Calculated properties

| Crystal | Symmetry | Functional | Result |
|---|---|---|---|
| Ba3AgSi2O8 | C2/m | r2SCAN | maximum sphere-projected spin moment 0.43 μB |
| RbCeHgSe3 | Cmcm | r2SCAN+rVV10 | maximum sphere-projected spin moment 1.02 μB; average spin splitting in the highest 1 eV of occupied states 0.000 eV; mean spin splitting ⟨ΔE_s⟩ of the empty bands (lowest 1 eV) 0.006 eV; energy change from the most favourable altermagnetic order to the most favourable competing order 0.0 meV per magnetic atom |